Calculated properties

1. rutile tin dioxide (space group P4$_2$/mnm), Al-Sb pair (Al$_\text{Sn}$–Sb$_\text{Sn}$), charge +1, spin 1/2, about C1 symmetry, nucleus: Sn with 6 O at 2.06 to 2.09 Å, 3.67 Å from the atom with the most spin: DD-PBE0 on HSE06 geometries (remark: the isotropic part lacks core polarization) isotropic ¹¹⁹Sn hyperfine coupling constant A$_{iso}$ 21.4 MHz, anisotropic part (A∥ − a)/2 of the ¹¹⁹Sn hyperfine interaction -0.42 MHz